DFT results

rhombohedral gallium hafnium nitride (GaHf2N3) [R-3m, rhombohedral] / DFT (r2SCAN) / ρ: 9.76 g/cm^3 / decomposition energy (negative if stable): 173 meV per atom / crystal binding energy relative to isolated atoms: 6.35 eV/atom / DOS at EF: 0.08 per eV per atom
orthorhombic thulium copper silicide (Tm3Cu4Si4) [Immm, orthorhombic], no spin / DFT (r2SCAN) / ρ: 7.90 g/cm^3 / DOS at EF: 0.396 per eV per atom